Task: estimate the r2SCAN (our DFT code, free layers: 2, k points: 12, layers: 4) result for O2 on Rh(111) at an oxygen coverage of 1/4 ML.
Answer: O2 dissociation energy barrier ΔE‡ 0.00 eV, dissociative adsorption energy of O2 -3.12 eV and surface work function φ prior to O2 adsorption 5.71 eV

Q: What does r2SCAN meta-GGA give for substitutional B on Si site 1, coordinated by 2 Ti and 4 Si, on the film side of the interface between Si and amorphous Ti0.50Si0.50 (wide sample 4)?
A: The dopant-induced volume change ΔV is -8.62 Å³, the E_res after dopant removal is 0.0011 eV and the magnitude of the volume change remaining once the dopant is removed is 0.094 Å³.

Q: What does r2SCAN (VASP, free layers: 2, k points: 12, layers: 4) give for a -3.7% strained Ir/Ir/Rh(111) slab with adsorbed O atoms?
A: The energy of adsorption of oxygen at 1/4 ML surface coverage is -1.47 eV.

Task: estimate the PET-MAD (a learned potential) result for a Σ11(113) GB in Rh with interstitial P at site 1.
Answer: E_seg per defect -1.09 eV, grain boundary energy -1.03 J/m^2 and excess volume 1.01 angstrom

Q: What does HSE06+SOC give for the As-for-Si substitution in layer 2 of a-Ti0.50Si0.50/Si interface sample 7 (site 1, NN: 1 Ti + 4 Si)?
A: The segregation energy E_seg from the bulk is -0.35 eV and the change in electron Schottky barrier height is -0.226 eV.

Q: What does r2SCAN (VASP, on a learned potential's structure, cutoff ev: 450, mesh ang: 32, semicore: True) give for a (11-21) grain boundary in Ru with S in hole 1 and S in hole 2 and S for its roomy atom?
A: The E_seg per defect is -1.82 eV.

Task: estimate the r2SCAN meta-GGA result for the amorphous Ti0.50(Si,Ge)0.50 contact to Si0.5Ge0.5 with Ge replaced by Ga at film site 9 (neighbouring atoms 5 Ti, 1 Ge and 2 Si, sample 4).
Answer: dopant-induced volume change ΔV 0.993 Å³, E_res after dopant removal 0.00013 eV and magnitude of the volume change remaining once the dopant is removed 0.19 Å³

Q: What does HSE06 (our DFT code, free layers: 2, layers: 4) give for oxygen on Co(0001) at +1% strain?
A: The energy of adsorption of oxygen at 1/4 ML surface coverage is -2.80 eV and the adsorption-induced work-function shift ΔΦ at θ = 1/4 ML is 1.15 eV.

Task: estimate the r2SCAN (VASP, relaxed, k points: 4) result for C for Si in the film (site 11, with 7 Ti and 2 Si as neighbours) at a contact of amorphous Ti0.50Si0.50 on Si, sample 7.
Answer: segregation energy E_seg from the bulk -0.45 eV, change in electron Schottky barrier height 0.05 eV and dopant-induced volume change ΔV -1.53 Å³

Q: What does BEEF-vdW (VASP, free layers: 3, k points: 12, layers: 6) give for an O adlayer on a monolayer Ni film on Co(0001) under an imposed strain of +1.5%?
A: The energy of adsorption of oxygen at 1/4 ML surface coverage is -2.06 eV and the adsorption-induced work-function shift ΔΦ at θ = 1/4 ML is 0.97 eV.

Task: estimate the LDA (VASP, on a learned potential's structure, mesh ang: 36) result for the Mo Σ17(530) grain boundary.
Answer: grain boundary energy 2.029 J/m^2

Q: What does r2SCAN (VASP, relaxed) give for the P-for-Si substitution in layer 2 of a-Ti0.33Si0.67/Si interface sample 2 (site 4, NN: 1 Ti + 4 Si)?
A: The segregation energy E_seg from the bulk is -0.46 eV, the change in electron Schottky barrier height is -0.129 eV and the dopant-induced volume change ΔV is -5.66 Å³.